Simulation summary

compound & space group & case & functional & remark & result & measured \\
\hline
NiPd$_{2}$Si$_{8}$Ti$_{5}$ & Pm & -2% equibiaxial strain in (001) & r2SCAN meta-GGA & - & mean atomic volume 14 Å^3/atom & - \\
Ag$_{2}$C$_{2}$MgO$_{6}$ & R$\bar{3}$ & - & DFT-LDA & doubtful: it includes the strain energy of another functional's geometry & formation enthalpy -1.5 eV per atom & - \\
Sr2TaZrO6 & R-3 & - & MACE-MPA-0 (machine-learned potential) & - & mean atomic volume 14 Å^3/atom & - \\
1T-CNb$_{2}$S$_{2}$ & - & P = 1 GPa & DFT-LDA & - & theoretical energy band gap 0.0 eV & CNb2S2 (MXene) at ambient pressure: band gap 0 eV (a metal, no gap) \\
Cu$_{4}$In$_{3}$Pd & P3m1 & - & r2SCAN meta-GGA & - & mean atomic volume 17 Å^3/atom & - \\
BiLaO$_{6}$Sn$_{2}$ & R$\bar{3}$ & [11$\bar{2}$0] axis strained uniaxially by +1.5% & GGA-PBEsol & doubtful & directionally averaged hole effective mass (harmonic mean) 1.704 m_0 & - \\
F$_{6}$Ge$_{2}$Ni & C2/m & - & revPBE0 & - & net magnetic moment μ 0.2 μB/atom & - \\
CrRu$_{3}$ & Pm$\bar{3}$m & - & vdW-DF-cx & - & mean atomic volume 13 Å^3/atom & - \\